Simulation summary

With our DFT code (r²SCAN), we obtain for Si:B ([B] = 10^18.5 cm⁻³) grown at 1100 °C a log10 of the hole concentration in cm⁻³ of 18.50, a decimal logarithm of the solubility in atoms per cubic centimetre of 20.00 and a supersaturation of the dopant of -0.495 eV.

Calculations on boron-doped Si–5% Ge alloy grown at 700 °C with a dopant concentration of 10^15.4 cm⁻³ with VASP (PBEsol with hybrid band edges) yield a log10 of the hole concentration in cm⁻³ of 15.40 and a supersaturation of the dopant of -0.783 eV.